First-principles data

Ba2CdNbO6 in Fm-3m, start: PBEsol / G0W0 from PBEsol / quasiparticle residue Z_F at the Fermi surface in G₀W₀ starting from PBEsol: 0.54 / G0W0 band narrowing at the Fermi level (PBEsol starting point): -1 % / G0W0 occupied bandwidth (PBEsol starting point): 5.11 eV